crystal, case, functional, remark, surface-normal component of the infrared intensity per cell [km/mol]
"hydroxylated α-cristobalite SiO2(101) (single silanols, 4.9 OH/nm²)", "band of the antisymmetric Si-O stretch of O bonded to two Si (one mode per cell) at the reacting site before the step O-SiMe3* + MoO2Cl2 → O-MoO2Cl* + SiMe3Cl (earlier: SiMe3(NMe2) binds at O-H and loses NMe2 as HNMe2), in-plane cell area of 1.6 nm²", rev-vdW-DF2, not checked against measurements, 340